Calculated properties

formula, case, functional, remark, "adsorption energy for molecular (undissociated) adsorption, negative if favorable [eV]"
amorphous Si3N4 with 4.3 NH2 and 4.3 NH per nm², "triethylaluminium adsorbed, 1.16 nm² cell", ωB97M-V//r²SCAN+rVV10, not checked against measurements; one patch of a glass that a learned potential made; the slab has a lower form, -1.88
amorphous HfO2 with 6.7 OH per nm², "bis(cyclopentadienyl)dimethylhafnium adsorbed on a full inhibitor layer of (dimethylamino)trimethylsilane (bound by SiMe3(NMe2) + H* → SiC3H9* + C2H7N; 2.5 per nm²), 1.19 nm² cell", optB88-vdW//r²SCAN+rVV10, not checked against measurements; one patch of a glass that a learned potential made, -1.01
bare W(110) slab, "Mo(CO)6 adsorbed on a full inhibitor layer of butylamine (bound by BuNH2 → C4H10N* + ½ H2; 6.1 per nm²), in-plane cell area 1.48 nm²", r²SCAN+rVV10, not checked against measurements, -0.34
"TiN(111) ending in a complete oxygen layer at the would-be nitrogen sites, with every third O atom bonded to H", "trimethoxy(propyl)silane adsorbed, in-plane cell area 0.93 nm²", rev-vdW-DF2//r²SCAN+rVV10, not checked against measurements; includes a surface proton's move, -1.17
amorphous SiO2 with 4.1 OH per nm², "(cyclopentadienyl)tris(dimethylamido)hafnium adsorbed on a full inhibitor layer of trimethoxy(propyl)silane (bound by Si(nPr)(OMe)3 + H* → SiC5H13O2* + CH4O; 2.8 per nm²), less one molecule per cell,, 1.45 nm² cell", HSE06-D3(BJ)//r²SCAN+rVV10, "not checked against measurements; one patch of a glass that a learned potential made; the adsorbed precursor has a lower state, perhaps behind a barrier; the slab has a lower form", -0.96
bare Mo(110) slab, "MoO2Cl2 adsorbed on a full inhibitor layer of C6H6 (bound by C6H6 → C6H5* + ½ H2; 2.6 per nm²), in-plane cell area 1.54 nm²", r²SCAN+rVV10, not checked against measurements; it binds more strongly between the inhibitors, -1.63
amorphous Al2O3 with 7.2 OH per nm², "Mo(CO)6 adsorbed on a full inhibitor layer of 1,3-dimethylimidazol-2-ylidene (bound by IMe → IMe*; 0.9 per nm²), 1.11 nm² cell", HSE06-D3(BJ)//r²SCAN+rVV10, not checked against measurements; one patch of a glass that a learned potential made; the slab has a lower form, -0.93
"AlN(0001) with every outermost Al atom capped, 75% by NH2 and 25% by NH3", "tetrakis(ethylmethylamido)hafnium adsorbed, in-plane cell area 1.00 nm²", HSE06-D3(BJ)//r²SCAN+rVV10, not checked against measurements; crowded by its periodic images; the polar slab has an unscreened field, -1.04
bare Ru(0001) slab, "TiI4 adsorbed, in-plane cell area 1.01 nm²", r²SCAN+rVV10, -, -5.65
bare Cu(111) slab, "tetrakis(dimethylamido)hafnium adsorbed on a full inhibitor layer of ethanol (bound by EtOH → C2H5O* + ½ H2; 4.7 per nm²), less one molecule per cell,, in-plane cell area 1.48 nm²", rev-vdW-DF2//r²SCAN+rVV10, "not checked against measurements; the inhibitors move aside, over an unknown barrier", -0.58
bare Co(0001) slab, "tetrakis(dimethylamido)molybdenum adsorbed, in-plane cell area 0.84 nm²", rev-vdW-DF2//r²SCAN+rVV10, this method missed its lab check on desorption; crowded by its periodic images, -2.51
"model native oxide of Cu: Cu2O(100), bridging OH coverage 5.6 per nm²", "trimethylaluminium adsorbed, in-plane cell area 1.43 nm²", HSE06-D3(BJ)//r²SCAN+rVV10, not checked against measurements, -1.50